Calculated properties

## a-HfO2 (6.7 OH/nm²), Se atom (bonded to 2 H, and to Hf of the surface) of intact adsorbed H2Se, coverage = 0.84/nm2
r2SCAN ΔSCF on r2SCAN+rVV10 geometries results
remark: not checked against measurements; one small patch, and a learned potential made the glass
Se 3d5/2 core-level shift with respect to Se bound to 2 H atoms in gaseous H2Se: -1.46 eV
initial-state contribution to the Se 3d5/2 core-level shift relative to Se bonded to 2 H in gas-phase H2Se: 0.28 eV
final-state term of ΔBE(Se 3d5/2) vs. gas-phase H2Se (reference Se bonded to 2 H): -1.74 eV

## ZrO2(-111) (monoclinic, hydroxylated, bridging OH at 4.5 nm⁻²), Se atom (in HSe; bonded to H, and to Zr of the surface; accepting 2 H bonds from O) of reacted H2Se (split into HSe (on Zr) and H (on O)), coverage = 0.75/nm2
r2SCAN ΔSCF on r2SCAN+rVV10 geometries results
remark: not checked against measurements; other products may be lower
Se 3d5/2 core-level shift with respect to Se bound to 2 H atoms in gaseous H2Se: -3.63 eV
initial-state contribution to the Se 3d5/2 core-level shift relative to Se bonded to 2 H in gas-phase H2Se: -1.35 eV
final-state term of ΔBE(Se 3d5/2) vs. gas-phase H2Se (reference Se bonded to 2 H): -2.28 eV